Computed values

According to SevenNet-l3i5 (machine-learned potential), HgGeBi2 [I-42d, #122] has a highest Γ-point phonon frequency of the simulation cell of 155.0 cm⁻¹.
At the r2SCAN level, YCu3P2 [P-3m1, #164] shows an electronic DOS in a window of about ±0.4 eV centered on the Fermi energy of 0.083 states/eV per atom.
At the LDA level, Li2LaYCu4P4 [P-3m1, #164] (1/1 superlattice) shows an electronic DOS in a window of about ±0.4 eV centered on the Fermi energy of 0.105 states/eV per atom.
According to r2SCAN, ordered Hf0.5Ti0.5Pd3 [P4/mmm, #123] (1/1 superlattice) has an electronic DOS in a window of about ±0.4 eV centered on the Fermi energy of 0.672 states/eV per atom.
According to r2SCAN, ScAlTe3 [Imm2, #44] (1/1 superlattice) has an E_f of -0.8 eV per atom.
At the r2SCAN level, Fe6RuIr [P-3m1, #164] (2/2 superlattice) shows a volume per atom of 11 Å³/atom.
According to r2SCAN, CdTiAlGa [Pmm2, #25] (2/2 superlattice) (remark: doubtful: differences from other cells or methods may come from unequal k-meshes, smearings or other settings) has a G_VRH of 63.58 GPa and a modulus of elasticity (Hill average) of 158.7 GPa.
According to PBEsol, ordered Al0.5Ga0.5N [P3m1, #156] (3/3 superlattice) has a bulk modulus of 195 GPa.